At the TPSS level, Hf₂TiSi₃C₆ (P31m) (remark: doubtful: it includes the strain energy of another functional's geometry) shows an excess enthalpy over a mechanical mixture of P3m1 HfSiC₂ and P3m1 TiSiC₂ of -4.877 meV atom⁻¹.
At the LDA level, CsTlMg₂Cl₆ (P6̄m2) (remark: doubtful: it includes the strain energy of another functional's geometry) shows an excess enthalpy over a mechanical mixture of P63/mmc CsMgCl₃ and P63/mmc TlMgCl₃ of 4.345 meV atom⁻¹.
According to r2SCAN+rVV10, Ga₂AlAsN₂ (Pm) (remark: doubtful: it includes the strain energy of another functional's geometry) has an E_f of -0.5 eV atom⁻¹.
At the r2SCAN level, Ru-site Bi in rutile-type RuO₂ (dopant: Bi, 12.5%) shows a lattice parameter a of 4.554 Å, a lattice constant c of 3.162 Å, a ⟨d⟩ from the doped site to its 6 NNs of 2.154 Å and a relative change in volume per atom of 4.823 %.